First-principles data

Crystal & Space group & System & Functional & Remark & Migration barrier [eV] \\
\hline
rutile GeO$_{2}$ & No. 136 & interstitial chromium ($\mathrm{Cr_{i}}$) diffusion, path: the lowest for long-range travel along one line, charge +3 & DFT (r2SCAN) & not checked against measurements & 1.73 \\